non-crystalline InGaZnO4 formed by cooling at 3 kelvin per picosecond, Zn atom (bonded to 4 O; 3.25 Å from the defect) at an O vacancy holding one H (charge -1; as H on metal; the missing O was bonded to 1 In, 1 Ga and 1 Zn; nearest metals Ga at 1.6 Å, In at 1.9 Å, Zn at 1.9 Å, Ga at 3.2 Å and In at 3.5 Å); LAK on r2SCAN geometries (remark: such values missed their lab check; a learned potential made the glass; metals trap two of the electrons, and in HSE06 such forms are almost never as stable as charge +1; includes a lasting rearrangement of the glass; the sign means little, as η is near 1); electric quadrupole interaction constant C_Q(⁶⁷Zn): 21.1 MHz